First-principles data

- triclinic C15H12N4O4 in P-1, #2: r2SCAN+rVV10 shifted to the HSE06 gap refractive index at 589 nm at 36° to the c axis 1.52, refractive index at 589 nm in a direction 15° from the b axis 2.01, refractive index at 589 nm in a direction 49° from the a axis 2.10